Computed values

Calculations on BaZnSb2 (barium zinc antimonide) [Pnma] with r²SCAN+rVV10 yield an antimony 5p occupation number per atom of 4.2 and a barycentre of the filled part of the Sb 5p band referenced to the Fermi energy of -2.33 eV.